Simulation summary

freestanding (011)-oriented monoclinic Hf0.5Zr0.5O2 (P21/c) thin film with a thickness of 8 cation layers, Hf and Zr in alternate planes, at -1.5% biaxial strain, bare | one-shot HSE06 on r2SCAN+rVV10 orbitals and geometries (remark: this method missed its lab check; the k-mesh can miss a band edge) | ionisation potential from the bulk valence band maximum at the higher-vacuum-level face 8.09 eV | ionisation potential from the bulk valence band maximum at the lower-vacuum-level face 7.96 eV
Pca2_1 ZrO2 (111) slab in vacuum (8 cation layers), polar axis c, in-plane lattice relaxed, with areas as cut, bare | one-shot HSE06 on r2SCAN+rVV10 orbitals and geometries (remark: not checked against measurements; the k-mesh can miss a band edge) | surface ionization energy at the positive end of the polarization 5.26 eV | ionization energy (IE) at the face with negative polarization charge 7.96 eV | electron affinity of the positive polar surface 2.37 eV | depth of the conduction band minimum below the vacuum level of the negative polar face 5.07 eV | calculated band gap E_g (counting any surface states) 2.9 eV
Pca2_1 HfO2 (001) slab in vacuum (6 cation layers), polar axis c, at +3% biaxial strain, with 1 × (OH⁻ added on the positive face and H⁺ added on the negative face) per 28 Å² cell | one-shot HSE06 on r2SCAN+rVV10 orbitals and geometries (remark: this method missed its lab check; sensitive to the arrangement of H; the k-mesh can miss a band edge) | E_vac − E_VBM(bulk) at the positive polar surface 7.65 eV | ionisation potential from the bulk valence band maximum at the negatively polarised face 7.12 eV